outward transport of oxygen atoms at the ZrSi2 (021) facet terminated by silicon (axes c < a < b, the most weakly bound atom of an adsorbed layer of 9.8 O atoms/nm² (6 per cell), with the others left on the surface, from its most stable site up to 2.58 Å deep to that on the surface) was studied in RPBE + harmonic transition-state theory on rescaled rev-vdW-DF2 geometries and vibrations (remark: not checked against measurements; metastable, as a structure with a displaced host atom lies lower; magnetic, but relaxed without spin), where its log₁₀ rate constant (s⁻¹) at 200 °C equals 10.1, its log₁₀ rate constant (s⁻¹) at 300 °C equals 10.6 and its log₁₀ rate constant (s⁻¹) at 400 °C equals 11.0.

Within transition-state theory on r2SCAN+rVV10, the reaction Zn-O + H2 → Zn-H + H-O of one molecule with one Zn-O bond in a-ZnSnO3 (at one 1.99 Å bond picked as typical, with the attacked Zn bonded to 4 O, and the leaving O to 4 Zn at angles of 90°, 109° and 113° to the bond) (remark: not checked against measurements; a learned potential made the glass; other bonds change too; may be several orders of magnitude too high; the search is unsure in glasses with a metal; reducing the cations instead may be far more favourable; includes the molecule's move from another atom, where it may react more easily; a higher saddle may lie on the way; no tunnelling or back reaction) is found to have a decadic logarithm of the rate coefficient in s⁻¹ for a molecule in the site neighbouring the bond at 25 °C of 5.4.